Computed values

Crystal & Space group & Case & Theory & Remark & Lowest optical phonon at the zone centre (negative if imaginary) [cm⁻¹] \\
\hline
AlBNAs & P-6m2 & on the lattice of AlBNP & r2SCAN+D3(BJ) & doubtful & -167.4 \\